crystal, system, method, remark, 0 K bond dissociation energy [eV]
dissociation of gaseous Zr(NH2)2 into Zr(NH2) and NH2, -, B2GP-PLYP-D3(BJ)//ωB97X-D3(BJ), not checked against measurements; a ground state's spin is unsure; spin-contaminated, 4.27
gas-phase dissociation MoO2Cl(NEtMe) → MoO2Cl + NEtMe, -, r2SCAN-D4//ωB97X-D3(BJ), not checked against measurements, 3.62
dissociation of gaseous Cr(CO)4 into Cr(CO)3 and CO, -, PBE0-D3(BJ)//ωB97X-D3(BJ), not checked against measurements; the double hybrid and the other functionals disagree; a ground state's spin is unsure, 1.49
SbOCl → SbCl + O (gas phase), -, CCSD(T)//ωB97X-D3(BJ), not checked against measurements, 4.55
dissociation of gaseous P(SH)2 into P(SH) and SH, -, PBE0-D3(BJ)//ωB97X-D3(BJ), not checked against measurements; a ground state's spin is unsure, 2.80
the gas-phase dissociation ZnBrI → ZnI + Br, -, CCSD(T)//ωB97X-D3(BJ), not checked against measurements, 3.86
the gas-phase dissociation RhBr → Rh + Br, -, CCSD(T)//ωB97X-D3(BJ), "not checked against measurements; includes a large, rough spin-orbit shift; a ground state's spin is unsure; an atom's spin-orbit lowering may be too small", 3.03
the gas-phase dissociation FeCpCl → FeCl + Cp, -, PBE0-D3(BJ)//ωB97X-D3(BJ), not checked against measurements; a ground state's spin is unsure, 3.72
gas-phase dissociation Si(OEt)2 → Si(OEt) + OEt, -, B2GP-PLYP-D3(BJ)//ωB97X-D3(BJ), not checked against measurements; a structure keeps a stray imaginary mode, 4.74
the gas-phase dissociation AsF2Br → AsFBr + F, -, CCSD(T)//ωB97X-D3(BJ), not checked against measurements, 4.73
gas-phase dissociation Zr(OiPr)4 → Zr(OiPr)3 + OiPr, -, PBE0-D3(BJ)//ωB97X-D3(BJ), not checked against measurements, 4.78
gas-phase dissociation InMe2(NC4H8) → InMe2 + NC4H8, ligand: pyrrolidino, r2SCAN-D4//ωB97X-D3(BJ), not checked against measurements, 2.36
gas-phase dissociation TiCl(NMe2) → TiCl + NMe2, -, PBE0-D3(BJ)//ωB97X-D3(BJ), not checked against measurements, 3.47
gas-phase dissociation NEtMe2 → CH2NMe2 + CH3, parent molecule: ethyldimethylamine, r2SCAN-D4//ωB97X-D3(BJ), not checked against measurements, 3.06
dissociation of gaseous Ru(OH)3 into Ru(OH)2 and OH, -, PBE0-D3(BJ)//ωB97X-D3(BJ), not checked against measurements, 2.97
gas-phase dissociation Ir(C5Me5)(C2H4)2 → Ir(C2H4)2 + C5Me5, -, B2GP-PLYP-D3(BJ)//ωB97X-D3(BJ), not checked against measurements, 4.30
SbOBr → SbO + Br (gas phase), -, r2SCAN-D4//ωB97X-D3(BJ), not checked against measurements, 2.98
the gas-phase dissociation HfCpMe2 → HfCpMe + CH3, -, r2SCAN-D4//ωB97X-D3(BJ), not checked against measurements, 3.06
the gas-phase dissociation Sn(allyl)Cl3 → Sn(allyl)Cl2 + Cl, -, PBE0-D3(BJ)//ωB97X-D3(BJ), not checked against measurements, 3.52
gas-phase dissociation GaMe2I → GaMeI + CH3, -, B2GP-PLYP-D3(BJ)//ωB97X-D3(BJ), not checked against measurements, 3.07
gas-phase dissociation Si(NEtMe)(OMe)2 → Si(OMe)2 + NEtMe, -, ωB97M-V//ωB97X-D3(BJ), not checked against measurements, 1.74
gas-phase dissociation SiF2(NEt2) → SiF2 + NEt2, -, PBE0-D3(BJ)//ωB97X-D3(BJ), not checked against measurements, 2.08
gas-phase dissociation HfF2(NMe2) → HfF(NMe2) + F, -, CCSD(T)//ωB97X-D3(BJ), not checked against measurements, 6.63
gas-phase dissociation ZnEt2(NHMe2) → ZnEt2 + HNMe2, -, ωB97M-V//ωB97X-D3(BJ), not checked against measurements, 0.45